Compound & System & Theory & Remark & Result \\
\hline
polar orthorhombic (Pca21) HfO2 with Sc on 12.5% of the cation sites and W on 6.25% of the cation sites & stress-free, one quasi-random Hf26Sc4W2O64 cell, lowest unconstrained path found for polarization reversal in 32 formula units & PBEsol & not checked against measurements & polarization switching barrier 38.7 meV per formula unit \\
vacancy-compensated Zn-doped Pca2₁ ZrO2, Zn on 3.12% of cation sites and vacancies on 1.56% of O sites & (001) film, +2% biaxial strain, one Zr31ZnO63 SQS, lowest-barrier unconstrained switching path found, 32 f.u. & HSE06 on r²SCAN+rVV10 geometries & not checked against measurements; the path passes a structure below both polar states & polarization switching barrier 4.9 meV per formula unit \\
vacancy-compensated Gd-doped Pca2₁ Hf0.5Zr0.5O2, Gd on 12.5% of cation sites and vacancies on 3.12% of O sites & (111) film with εxx = εyy = 0% in the film plane, one Hf14Zr14Gd4O62 SQS supercell, homogeneous reversal via space group Pbcm, O atoms traversing the cation planes & r2SCAN & not checked against measurements & polarization switching barrier 175.4 meV per formula unit; end-point energy difference of the switching path (final minus initial) at fixed dopant arrangement 26.4 meV per formula unit; spontaneous polarisation along c, taken as half the switched charge 70.2 μC/cm² \\
Ca/W co-substituted Pca2₁ HfO2 (Ca on 3.12% of cation sites, W on 3.12% of cation sites) & stress-free, one SQS (Hf30CaWO64), homogeneous switching, polar layers become spacers and spacers become polar & r2SCAN & not checked against measurements; another path to the same state is lower & polarization switching barrier 47.6 meV per formula unit \\
polar orthorhombic Hf0.5Zr0.5O2 whose cation sites are 3.12% Al and 3.12% Sc, with 1.56% of the O sites vacant to compensate & unstressed, one Hf15Zr15AlScO63 SQS, +P to −P along the lowest unconstrained path located, 32 f.u. switched & PBEsol & not checked against measurements & polarization switching barrier 33.7 meV per formula unit \\
polar orthorhombic (Pca21) HfO2 with uncompensated vacancies on 3.12% of the O sites & (111) film at 0% biaxial strain, Hf32O62 cell, uniform polarization reversal through the tetragonal structure & r2SCAN & not checked against measurements & polarization switching barrier 82.4 meV per formula unit; end-point energy difference of the switching path (final minus initial) at fixed dopant arrangement 0.0 meV per formula unit; spontaneous polarisation along c, taken as half the switched charge 53.2 μC/cm² \\
wurtzite ZnO with Li on 8.33% of the cation sites and Y on 8.33% of the cation sites & stress-free, one quasi-random Zn40Li4Y4O48 cell, uniform polarization reversal through the layered hexagonal structure & HSE06 on r²SCAN+rVV10 geometries & not checked against measurements & polarization switching barrier 77.5 meV per formula unit \\
wurtzite GaN with 8.33% Sr and 8.33% Si on the cation sublattice & zero stress, one Ga40Sr4Si4N48 SQS supercell, coherent switching path through the planar layered-hexagonal structure & PBEsol & not checked against measurements & polarization switching barrier 422.6 meV per formula unit; end-point energy difference of the switching path (final minus initial) at fixed dopant arrangement -0.6 meV per formula unit; spontaneous polarisation along c, taken as half the switched charge 130.7 μC/cm² \\
Sn-doped polar orthorhombic HfO2 (Pca2₁) with Sn on 6.25% of cation sites & (111) film with εxx = εyy = 0% in the film plane, one Hf30Sn2O64 SQS supercell, homogeneous reversal via space group Pbcm, O atoms traversing the cation planes & r²SCAN+rVV10 & not checked against measurements & polarization switching barrier 169.6 meV per formula unit; end-point energy difference of the switching path (final minus initial) at fixed dopant arrangement 0.1 meV per formula unit; spontaneous polarisation along c, taken as half the switched charge 69.6 μC/cm²; Ps along the film normal 40.6 μC/cm² \\
polar orthorhombic (Pca21) HfO2 with Nd on 6.25% of the cation sites and compensating vacancies on 1.56% of the O sites & (001) film at 0% biaxial strain, one quasi-random Hf30Nd2O63 cell, uniform polarization reversal through the tetragonal structure & PBEsol & not checked against measurements; the tetragonal structure is distorted & polarization switching barrier 62.7 meV per formula unit; end-point energy difference of the switching path (final minus initial) at fixed dopant arrangement 30.9 meV per formula unit; spontaneous polarisation along c, taken as half the switched charge 48.6 μC/cm² \\
polar orthorhombic (Pca21) Hf0.5Zr0.5O2 & (101) film at +2% biaxial strain, one quasi-random Hf16Zr16O64 cell, uniform polarization reversal through the tetragonal structure & HSE06 on r²SCAN+rVV10 geometries & not checked against measurements; the tetragonal structure is distorted & polarization switching barrier 42.3 meV per formula unit \\
wurtzite AlN doped with 8.33% Y on the cation sites & (0001) film, +3% biaxial strain, one Al44Y4N48 SQS, lowest-barrier unconstrained switching path found, 48 f.u. & LDA & not checked against measurements & polarization switching barrier 61.8 meV per formula unit \\
Pca2₁ Hf0.5Zr0.5O2:N (3.12% anion-site substitution, 1.56% of O sites vacant for charge compensation) & (001) film with εxx = εyy = -2% in the film plane, one Hf16Zr16O61N2 SQS supercell, homogeneous reversal, former spacer layers carrying the polarization afterwards and former polar layers acting as spacers & r2SCAN & not checked against measurements & polarization switching barrier 69.8 meV per formula unit; end-point energy difference of the switching path (final minus initial) at fixed dopant arrangement 39.9 meV per formula unit; spontaneous polarisation along c, taken as half the switched charge 56.0 μC/cm² \\
wurtzite GaN doped with 16.7% In on the cation sites & (0001) film with εxx = εyy = +2% in the film plane, one Ga40In8N48 SQS supercell, all dipoles reversed together via the layered hexagonal structure & r²SCAN+rVV10 & not checked against measurements & polarization switching barrier 457.1 meV per formula unit; end-point energy difference of the switching path (final minus initial) at fixed dopant arrangement 0.1 meV per formula unit; spontaneous polarisation along c, taken as half the switched charge 121.2 μC/cm² \\
Sc/P co-substituted Pca2₁ Hf0.5Zr0.5O2 (Sc on 9.38% of cation sites, P on 9.38% of cation sites) & 0 GPa, one Hf13Zr13Sc3P3O64 quasirandom supercell, spatially uniform +P to −P switching, cross-plane oxygen motion through Pbcm & r2SCAN & not checked against measurements & polarization switching barrier 149.9 meV per formula unit; end-point energy difference of the switching path (final minus initial) at fixed dopant arrangement -1.2 meV per formula unit; spontaneous polarisation along c, taken as half the switched charge 83.0 μC/cm² \\
wurtzite AlN with 8.33% Mg and 8.33% Ti on the cation sublattice & (0001) film with εxx = εyy = +1% in the film plane, one Al40Mg4Ti4N48 SQS supercell, all dipoles reversed together via the layered hexagonal structure & r2SCAN & not checked against measurements & polarization switching barrier 256.2 meV per formula unit; end-point energy difference of the switching path (final minus initial) at fixed dopant arrangement 5.6 meV per formula unit; spontaneous polarisation along c, taken as half the switched charge 123.8 μC/cm² \\